DFT results

| formula | case | method | remark | result |
|---|---|---|---|---|
| hydroxylated (101) surface of α-cristobalite SiO2 with 4.9 single silanol groups nm⁻² | etch step (*O)3SiF + HF(g) + H2O(g) → (*O)2SiF2 + *OH + H2O(g) (HF breaking the Si-O back bond, with H2O as the proton's relay; biaxially strained by +4%), 1.76 nm² cell | rev-vdW-DF2//r2SCAN+rVV10 | not checked against measurements | ΔE_co-ads of the two molecules prior to reaction (negative means binding) -1.34 eV; ΔE (separated reactants → separated products) -0.20 eV; energy of the separated products relative to the separated reactants, at the most favourable site found -0.40 eV; reaction energy before product desorption, relative to the separated reactants -0.81 eV; energy of the desorbed gaseous product relative to its adsorbed state 0.61 eV |
| amorphous Si3N4 surface terminated with 4.3 NH2 and 4.3 NH per nm² | etch step (*N)2SiF2 + HF(g) + H2O(g) → (*N)SiF3 + *NH + H2O(g) (HF breaking the Si-N back bond, with H2O as the proton's relay; once the site has reacted with 1 HF), at the Si that starts bonded to F at 1.59, F at 1.61, N at 1.73 and N at 1.75 Å, whose 1.73 Å bond breaks, 1.16 nm² cell | RPBE//r2SCAN+rVV10 | not checked against measurements; a proton is already shared or passed in the adsorbed state; one patch of a glass that a learned potential made; one site of one small amorphous model; the surface is metastable, as it has a lower form | pre-reaction coadsorption energy of the two molecules (negative values indicate binding) -0.49 eV |